the Co4 Fe1 Ni8 (001) surface (C2/m, no. 12) (film 10.1 angstroms in thickness) was studied in CHGNet 0.3.0 (machine-learned potential), where its surface energy equals 2.1 J/m².
the Ge1 La1 Ta1 (100) surface (P4/nmm, no. 129) (film 10.1 angstroms in thickness) was studied in MACE-MPA-0 (machine-learned potential), where its surface energy equals 1.3 J/m².